Simulation summary

La2ZnTi3O10 [I-4m2]
functional: DFT (PBE)
calculated energy gap: 2.11 eV

K3Au3Bi2 [P-6m2]
functional: DFT (PBEsol)
mean atomic volume: 28.9 Å^3/atom